Computed values

Zr₄Mo₂In₃C₃ (C2/c, no. 15) / DFT (r2SCAN) / plasma energy: 2.38 eV / root mean square (RMS) electron velocity on the Fermi surface: 3.25 ×10⁵ m/s / product of resistivity and mean free path: 30.2 ×10⁻¹⁶ Ω m² / min. plasma freq.: 1.64 eV / maximum Drude plasma frequency: 2.76 eV / product of resistivity and electron mean free path along the most favourable axis: 22.9 ×10⁻¹⁶ Ω m²